Computed values

HSEsol predicts that BaSrCa2Pt intermetallic (P2/m, no. 10) has a DOS within ~0.4 eV of EF of 0.663 states/eV per atom.

r²SCAN gives the niobium vanadium molybdenum fluoride NbVMo2F12 (I4/mmm, no. 139) (remark: not the ground state; doubtful: two programs disagree under PBEsol) a DOS within ~0.4 eV of EF of 0.303 states/eV per atom, a spin polarisation near the Fermi level of -10.79 % and a maximum spin magnetic moment on a single atom of 2.537 μB.

HSE gives a hafnium-for-scandium substitution in scandium rhodium germanide Sc4Rh7Ge6 (Im-3m, no. 229) (1 out of 8) a DOS within ~0.4 eV of EF of 0.324 states/eV per atom.

HSE predicts that a tin-for-niobium substitution in cesium silver niobium selenide Cs2AgNbSe4 (Fddd, no. 70) (1 out of 4) (remark: doubtful: it includes the strain energy of another functional's geometry) has a substitution energy E_sub of 3.29 eV.